## the reaction NiCp(NO)* → Ni(Cp)* + NO* on Ni-terminated δ-Ni2Si(100) (axes b < a < c) precovered with 5.7 CH3 per nm², 1.05 nm² cell
harmonic transition-state theory on RPBE//rev-vdW-DF2 results
remark: the layer rearranges into a higher form than its reference, and a lower one may exist; DFT didn't follow the whole path; may be too fast, as any rise to the separated fragments isn't counted; the reactant is unbound in this method, so this means little
log10 of the forward rate constant in s⁻¹ at 200 °C: 7.9
log10 of the forward rate constant in s⁻¹ at 300 °C: 8.9
log10 of the forward rate constant in s⁻¹ at 400 °C: 9.6

## decomposition of adsorbed SiBrI3 to adsorbed SiI3 and adsorbed Br on the silicon-terminated (10-11) face of hexagonal MoSi2
harmonic transition-state theory on optB88-vdW//rev-vdW-DF2 results
remark: the same calculation in rev-vdW-DF2 missed its lab check on barriers
log10 of the forward rate constant in s⁻¹ at 200 °C: 5.1
log10 of the forward rate constant in s⁻¹ at 300 °C: 6.4
log10 of the forward rate constant in s⁻¹ at 400 °C: 7.3
log10 of the reactive uptake coefficient per gas-surface collision at T = 300 °C: -4.1

## the reaction Al(CH3)2Cl* + ZrCl4* → Al(CH3)2Cl2* + ZrCl3* on Al-terminated D023-ZrAl3(110)
harmonic transition-state theory on RPBE//rev-vdW-DF2 results
remark: the saddle is only one stage's, and another may be higher; DFT didn't follow the whole path
log10 k_fwd (s⁻¹ per site, unit coverages) at 200 °C: 2.7
log10 k_fwd (s⁻¹ per site, unit coverages) at 300 °C: 4.7
log10 k_fwd (s⁻¹ per site, unit coverages) at 400 °C: 6.1
log10 of the site-normalized backward rate constant in s⁻¹ at unit coverages, 300 °C: 7.7

## the reaction MoCp(CO)2(NO)* → Mo(cyclo[CCHCHCHCH])(CO)2(NO)* + H* on Mo(110) precovered with 4.6 NH per nm², 1.75 nm² cell
harmonic transition-state theory on rev-vdW-DF2 results
remark: this method missed its lab check on clean surfaces' barriers; an adsorbed state may be short-lived; the barrier may be far too high, as the path may not begin at the reactant's lowest pose; may be too fast, as any rise to the separated fragments isn't counted
log10 of the forward rate constant in s⁻¹ at 200 °C: 2.2
log10 of the forward rate constant in s⁻¹ at 300 °C: 4.2
log10 of the forward rate constant in s⁻¹ at 400 °C: 5.6

## scission of surface-bound Rh(CH2CHCH2)3 into surface-bound Rh(CH2CHCH2)2 and CH2CHCH2 on Rh(111) predosed with O to 10.2 atoms/nm², in-plane cell area 1.57 nm²
harmonic transition-state theory on RPBE//rev-vdW-DF2 results
remark: an adsorbed state may be short-lived; the path may rise further; only an estimate, as no saddle converged; may be too fast, as any rise to the separated fragments isn't counted; the reactant is unbound in this method, so this means little
log10 of the forward rate constant in s⁻¹ at 200 °C: 8.7
log10 of the forward rate constant in s⁻¹ at 300 °C: 9.4
log10 of the forward rate constant in s⁻¹ at 400 °C: 9.9

## reaction Al(CH3CH(CH2)CH3)Cl* → Al(CH3CH(CH2)CH3)* + Cl* on Al/Cu-terminated θ-CuAl2(101)
harmonic transition-state theory on r2SCAN+rVV10//rev-vdW-DF2 results
remark: the same calculation in rev-vdW-DF2 missed its lab check on barriers
log10 of the forward rate constant in s⁻¹ at 200 °C: 10.3
log10 of the forward rate constant in s⁻¹ at 300 °C: 10.8
log10 of the forward rate constant in s⁻¹ at 400 °C: 11.1
log10 of the site-normalized backward rate constant in s⁻¹ at unit coverages, 300 °C: 9.3

## NH3 + O → NH2 + OH reaction with all species adsorbed on Ir(100)
harmonic transition-state theory on optB88-vdW//rev-vdW-DF2 results
remark: the same calculation in rev-vdW-DF2 missed its lab check on barriers; a lower minimum lies just before the saddle
log10 k_fwd (s⁻¹ per site, unit coverages) at 200 °C: 6.9
log10 k_fwd (s⁻¹ per site, unit coverages) at 300 °C: 7.8
log10 k_fwd (s⁻¹ per site, unit coverages) at 400 °C: 8.4

## reaction H2O* → OH* + H* on Ru(0001) precovered with 2.9 TMM per nm², 1.02 nm² cell, tmm: trimethylenemethane
harmonic transition-state theory on r2SCAN+rVV10//rev-vdW-DF2 results
remark: the same calculation in rev-vdW-DF2 missed its lab check on clean surfaces' barriers
log10 of the forward rate constant in s⁻¹ at 200 °C: 6.6
log10 of the forward rate constant in s⁻¹ at 300 °C: 7.1
log10 of the forward rate constant in s⁻¹ at 400 °C: 7.5
log10 of the site-normalized backward rate constant in s⁻¹ at unit coverages, 300 °C: 3.1
decadic logarithm of the reactive sticking coefficient at 300 °C in the absence of blocking by the layer: -4.4

## AlH(CH3)Cl* → AlH(CH3)* + Cl* step on a η2-CuAl(001) slab with Al/Cu termination, Miller indices referred to axes b < c < a
harmonic transition-state theory on rev-vdW-DF2 results
remark: this method missed its lab check on barriers
log10 of the forward rate constant in s⁻¹ at 200 °C: 8.5
log10 of the forward rate constant in s⁻¹ at 300 °C: 9.3
log10 of the forward rate constant in s⁻¹ at 400 °C: 9.8
log10 of the site-normalized backward rate constant in s⁻¹ at unit coverages, 300 °C: 8.8
log10 of the reactive uptake coefficient per gas-surface collision at T = 300 °C: 0.0

## SiH3F* scission to SiH2F* + H* on Si-terminated ZrSi2 (021) (axis convention c < a < b)
harmonic transition-state theory on rev-vdW-DF2 results
remark: this method missed its lab check on barriers; the barrier may be too low, as DFT didn't follow the whole path
log10 of the forward rate constant in s⁻¹ at 200 °C: 10.3
log10 of the forward rate constant in s⁻¹ at 300 °C: 10.7
log10 of the forward rate constant in s⁻¹ at 400 °C: 11.0
log10 of the site-normalized backward rate constant in s⁻¹ at unit coverages, 300 °C: 1.2
log10 of the reactive uptake coefficient per gas-surface collision at T = 300 °C: -1.0

## the reaction Ru(dmbd)(CO)2* → Ru(CO)2* + dmbd* on Al/Ru-terminated RuAl(110), dmbd: 2,3-dimethylbutadiene
harmonic transition-state theory on RPBE//rev-vdW-DF2 results
remark: the saddle is mainly another motion than the bond's breaking
log10 of the forward rate constant in s⁻¹ at 200 °C: -3.8
log10 of the forward rate constant in s⁻¹ at 300 °C: -1.1
log10 of the forward rate constant in s⁻¹ at 400 °C: 0.9
log10 of the site-normalized backward rate constant in s⁻¹ at unit coverages, 300 °C: -0.8

## elementary step SiHCl3* → SiHCl2* + Cl* on CoSi2(111) (Si termination) with CH2CHCH2 pre-adsorbed at 6.3 per nm², in-plane cell area 1.12 nm²
harmonic transition-state theory on r2SCAN+rVV10//rev-vdW-DF2 results
remark: the same calculation in rev-vdW-DF2 missed its lab check on clean surfaces' barriers; the surface itself rearranges; the search may have missed a lower arrangement of the layer; the barrier may be too low, as DFT didn't follow the whole path
log10 of the forward rate constant in s⁻¹ at 200 °C: -27.5
log10 of the forward rate constant in s⁻¹ at 300 °C: -20.5
log10 of the forward rate constant in s⁻¹ at 400 °C: -15.6
decadic logarithm of the reactive sticking coefficient at 300 °C in the absence of blocking by the layer: -33.0

## Hf(N(CH3)2)4(NH3)* → Hf(N(CH3)2)4* + NH3* over Hf/N-terminated HfN(100)
harmonic transition-state theory on RPBE//rev-vdW-DF2 results
log10 of the forward rate constant in s⁻¹ at 200 °C: 12.4
log10 of the forward rate constant in s⁻¹ at 300 °C: 12.8
log10 of the forward rate constant in s⁻¹ at 400 °C: 13.0
log10 of the site-normalized backward rate constant in s⁻¹ at unit coverages, 300 °C: 1.9

## surface step Ni(CH2CHCH2)2(ads) → Ni(CH2CHCH2)(ads) + CH2CHCH2(ads) on Al/Ni-terminated NiAl(110) with a preadsorbed C2H5 coverage of 5.3 nm⁻², in-plane cell area 0.94 nm²
harmonic transition-state theory on r2SCAN+rVV10//rev-vdW-DF2 results
remark: the same calculation in rev-vdW-DF2 missed its lab check on clean surfaces' barriers; the layer has a lower arrangement that the search missed; the layer rearranges into a higher form than its reference, and a lower one may exist; may be too fast, as any rise to the separated fragments isn't counted
log10 of the forward rate constant in s⁻¹ at 200 °C: -5.8
log10 of the forward rate constant in s⁻¹ at 300 °C: -2.7
log10 of the forward rate constant in s⁻¹ at 400 °C: -0.5
decadic logarithm of the reactive sticking coefficient at 300 °C in the absence of blocking by the layer: -14.1